Simulation summary

## gallium(III) nitride (P63mc, no. 186), cleavage along a (10-10) plane decorated with H interstitials, wurtzite phase, H areal density 3.02 nm⁻² (1 per 2 in-plane primitive cells), neutral supercell, cleavage plane between atomic layers separated by 1.84 Å, mixed Ga/N termination on each side, H on the relaxed cleavage surface
r2SCAN meta-GGA results
Bader charge on H: 0.39 e
d_min(H-N): 1.02 angstrom
height of hydrogen relative to the outermost substrate atom: 0.78 angstrom
H magnetic moment: 0.00 μB

## titanium silicocarbide (P63/mmc, no. 194), interstitial H (H_{i}), alternative local-minimum site for H (3 Ti, 3 Si, 1 C neighbours), 2.03 Å from the nearest ideal Si position
r2SCAN meta-GGA results
Bader charge on H: -0.48 e
Bader atomic volume of hydrogen: 4.5 Å3